Calculated properties

HSE06 hybrid DFT run on low quartz (silicon(IV) oxide), osmium incorporated on the silicon sublattice, total magnetization (μB): 1 for q = +1, 0 for q = 0 (remark: the spin is unsure) finished: transition level above valence band (+1/0) = 3.15 eV, transition level below conduction band (+1/0) = 4.67 eV
B2GP-PLYP-D3(BJ)//ωB97X-D3(BJ) run on the gas-phase ion-pair formation e⁻ + i-C3F7I → CF3CICF3⁺ + F⁻ + e⁻, parent molecule: heptafluoro-2-iodopropane (remark: not checked against measurements) finished: thermochemical threshold energy at 0 K = 10.16 eV
HSE06 ΔSCF on r²SCAN geometries run on amorphous mixed oxide of indium, gallium and zinc in the atomic proportions 1:1:4, O atom (neighbours Zn at 1.87 Å (which has 4 O), Zn at 1.89 Å (4 O), Zn at 1.89 Å (5 O); 1.98 Å from the defect) at an O vacancy (charge +2; the missing O was bonded to 1 Ga and 3 Zn; nearest metals Zn at 1.8 Å, Zn at 2.3 Å, Zn at 2.3 Å, Ga at 2.3 Å and Ga at 3.2 Å) (remark: not checked against measurements; a learned potential made the glass; includes a lasting rearrangement of the glass; without the cell's charged background, about 0.2 eV higher per unit of positive charge) finished: core-level O 1s binding-energy shift (relative to its element's mean in the defect-free film) = -0.74 eV
r²SCAN+rVV10//rev-vdW-DF2 run on surface reaction MoO(OH)(ads) + H(ads) → MoO(ads) + H2O(ads) on Mo/N-terminated β-Mo2N(001) (remark: the same calculation in rev-vdW-DF2 missed its lab check; the program warned about an electronic state; the saddle is only one stage's, and another may be higher; DFT didn't follow the whole path) finished: activation barrier from the separately adsorbed reactants = 2.37 eV
HSE06 ΔSCF on r²SCAN geometries run on β-gallium sesquioxide, carbon interstitial defect, charge 0, on the O site with 3 Ga at 1.84 to 1.94 Å, atom: C with 1 O at 1.26 Å and 2 Ga at 1.94 to 1.97 Å, part of the defect (remark: such values missed their lab check) finished: core-level C 1s binding-energy shift (relative to interstitial C at charge +4) = -7.09 eV
r²SCAN+rVV10 run on slab model of the orthorhombic Pca21 HfO2 (101) surface (free-standing, 8 cation layers), 36 Å² surface cell with 1 N on the positive face and 1 F on the negative, each in place of one O, polar along [001] (remark: not checked against measurements) finished: mean bond length of O bound to 2 cations (at the polarization's positive face) = 2.01 Å, mean Bader charge of O bound to 2 cations (at the polarization's positive face) = -1.29 e, mean bond length of O bound to 3 cations (at the polarization's positive face) = 2.12 Å, mean Bader charge of O bound to 3 cations (at the polarization's positive face) = -1.33 e
transition-state theory on rev-vdW-DF2//r²SCAN+rVV10 run on clean Ge(001)-2×1, reaction Ga (second layer) + Ge (top layer) → Ga (top layer) + Ge (second layer) (direct exchange between the top two layers; the two bonded atoms swap places directly, with no adatom or vacancy to help), 2.56 nm² cell (remark: not checked against measurements) finished: log10 of the rate constant of crossing the barrier in s⁻¹ (300 °C) = 6.7, log10 of the rate constant of crossing the barrier in s⁻¹ (400 °C) = 7.7, log10 of the rate constant of crossing the barrier in s⁻¹ (500 °C) = 8.5
rev-vdW-DF2 run on S adatom on clean Mo(110), coverage of 0.89 nm⁻² (remark: the same calculation in r2SCAN+rVV10 missed its lab check) finished: adsorption energy (negative if bound) = -6.30 eV